Q: What does r²SCAN give for an As dopant on a Se site (As$_{\mathrm{Se}}$) (next to 4 Cd) in tetragonal Cd$_2$HgSe$_3$ in I-4m2 (1-in-15 replacement)?
A: The substitutional energy is 2.17 eV.

Task: estimate the LDA result for a Sn dopant on an As site (Sn$_{\mathrm{As}}$) in tetragonal SrFe$_2$PAs in I4mm (1-in-5 replacement) (remark: doubtful: it includes the strain energy of another functional's geometry).
Answer: substitutional energy 1.64 eV

Task: estimate the optPBE-vdW result for Pt substituting for Ni in Ru3NiAl4 in I4/mmm (1 in 4) (remark: doubtful: it includes the strain energy of another functional's geometry).
Answer: substitutional energy -0.92 eV

Task: estimate the TM result for Te substituting for Se (site 2 of 7) in Hf2Zr2SSe7 in P3m1 (1 in 28) (remark: doubtful: it includes the strain energy of another functional's geometry).
Answer: substitutional energy 0.75 eV

Q: What does MACE-MPA-0 (machine-learned potential) give for a Zn dopant on an In site (Zn$_{\mathrm{In}}$) (site 8 of 8) in triclinic Mg$_2$In$_4$Ga in P1 (1-in-16 replacement)?
A: The substitutional energy is 0.16 eV.

Q: What does r²SCAN+D3(BJ) give for Zr substituting for Ti in TiS3 in P21/m (1 in 8)?
A: The substitutional energy is -1.00 eV.

Task: estimate the PBEsol result for Sc substituting for Hf in HfIrCu4 in F-43m (1 in 4).
Answer: substitutional energy 0.29 eV

Task: estimate the mBEEF result for Mo substituting for Ta in Ta2RhC in R-3m (1 in 14) (remark: doubtful: it includes the strain energy of another functional's geometry).
Answer: substitutional energy 0.98 eV

Q: What does OFR2 give for a Zn dopant on a Ga site (Zn$_{\mathrm{Ga}}$) in rhombohedral Ca$_2$Mg$_3$Ga in R-3m (1-in-4 replacement) (remark: doubtful: it includes the strain energy of another functional's geometry)?
A: The substitutional energy is 0.38 eV.

Task: estimate the optPBE-vdW result for a Sb dopant on a Te site (Sb$_{\mathrm{Te}}$) in tetragonal ordered Cd$_{0.75}$Hg$_{0.25}$Te in I-42m (1-in-16 replacement) (remark: doubtful: it includes the strain energy of another functional's geometry).
Answer: substitutional energy 1.28 eV

Q: What does PET-OMAD-S (machine-learned potential) give for an I dopant on a Se site (I$_{\mathrm{Se}}$) in monoclinic TiSn$_3$S$_6$Se$_2$ in C2 (1-in-4 replacement)?
A: The substitutional energy is -0.46 eV.

Task: estimate the PET-MAD-S 1.6 (machine-learned potential) result for Re substituting for Si in A15 Mo3Si in Pm-3n (1 in 8).
Answer: substitutional energy 1.58 eV

Task: estimate the GAM result for a Sb dopant on a Ta site (Sb$_{\mathrm{Ta}}$) (site 1 of 2) in hexagonal Ta$_3$PbS$_6$ in P6$_3$/mcm (1-in-12 replacement).
Answer: substitutional energy 4.02 eV

Q: What does HSE06+D3(BJ) give for Ge substituting for Sn (site 2 of 2) in Ti2Sn3Se10 in P-1 (1 in 6) (remark: doubtful: it includes the strain energy of another functional's geometry)?
A: The substitutional energy is 0.82 eV.

Q: What does PET-OMat-S (machine-learned potential) give for Zn substituting for N in PtN2 in Pa-3 (1 in 16)?
A: The substitutional energy is 4.42 eV.

Q: What does r²SCAN+rVV10 give for a H dopant on an O site (H$_{\mathrm{O}}$) in tetragonal GeO$_2$ (1-in-16 replacement)?
A: The substitutional energy is 5.70 eV.